Calculated properties

dimerized diamond(100)-(2×1) surface with a full monolayer of F, one per dimer atom, etch step (*C)2(*CF)CF + F(g) → (*C)(*CF)CF2 + *C• (F• breaking the C-C back bond), 1.01 nm² cell by transition-state theory on HSE06-D3(BJ)//r²SCAN+rVV10 with a ωB97M-V cluster correction (remark: r2SCAN+rVV10 missed its lab check on barriers; semilocal DFT tends to lower or remove radicals' barriers) -> log10(rate/s⁻¹) per free site, from the gas at 1 Torr and 25 °C -50.9, log10(rate/s⁻¹) per free site, from the gas at 1 Torr and 250 °C -27.5, log10(rate/s⁻¹) per free site, from the gas at 1 Torr and 600 °C -15.0
Si(110) with a monolayer of H (one on each outermost Si atom), etch step (*Si)(*SiH)2Si(NH2) + HCl(g) → (*Si)(*SiH)SiCl(NH2) + *SiH2 (HCl breaking the Si-Si chain bond), 1.25 nm² cell by transition-state theory on RPBE//r²SCAN+rVV10 (remark: r2SCAN+rVV10 missed its lab check on barriers) -> log10(r/s⁻¹) for barrier crossing per vacant site from the gas at 1 Torr and 25 °C -25.9, log10(r/s⁻¹) for barrier crossing per vacant site from the gas at 1 Torr and 250 °C -13.6, log10(r/s⁻¹) for barrier crossing per vacant site from the gas at 1 Torr and 600 °C -7.0, log10 k (k in s⁻¹, reaction from the adsorbed state, 25 °C) -17.7